Simulation summary

Calculations on Li$_{2}$HgSiS$_{2}$Se$_{2}$ (Fmm2, #42) with HSE yield a computed bandgap energy of 2.28 eV.